Calculated properties

harmonic transition-state theory on RPBE//rev-vdW-DF2 predicts that the reaction CO* → C* + O* on Al-terminated RuAl(100) precovered with 11.2 CO per nm² (1.07 nm² surface supercell) (remark: an adsorbed state may be short-lived; the layer rearranges into a higher form than its reference, and a lower one may exist; the surface itself rearranges) has a log10 of the reverse rate constant in s⁻¹ at 300 °C, per site at unit coverages of -0.9. harmonic transition-state theory on rev-vdW-DF2 gives the reaction H2O* + Cl* → HCl* + OH* on Al-terminated Ni2Al3(10-11) (remark: this method missed its lab check on barriers) a log10 of the reverse rate constant in s⁻¹ at 300 °C, per site at unit coverages of 12.1.